First-principles data

Task: estimate the RPBE//rev-vdW-DF2 result for NHNH(ads) → 2 NH(ads) on Mo(321) (remark: not checked against measurements).
Answer: ΔEr (each adsorbed species calculated separately) -2.37 eV